Computed values

TM predicts that rhombohedral Cd₂YSbO₆ (#146) has a theoretical largest gap near EF of 1.975 eV and a theoretical energy gap between occupied and unoccupied states of 1.975 eV.

HSE06 gives Ba4PBiO (I4mm) a theoretical largest gap near EF of 1.126 eV and a theoretical energy gap between occupied and unoccupied states of 1.126 eV.

HSE06 predicts that Ta substituting for Zn in orthorhombic ZnSiN2 (Pna21) (1 in 8) (remark: doubtful) has a theoretical largest gap near EF of 3.139 eV, a net spin magnetic moment per cell of 1 μB and a max. atomic spin moment ms of 0.555 μB.

HSE06 gives In substituting for Hf in HfO2 (Pca21) (1 in 8) a theoretical largest gap near EF of 5.361 eV, a theoretical energy gap between occupied and unoccupied states of 0.000 eV, a net spin magnetic moment per cell of 1 μB and a max. atomic spin moment ms of 0.179 μB. When undoped HfO2 (monoclinic, P21/c) is measured, the band gap is 5.8 eV.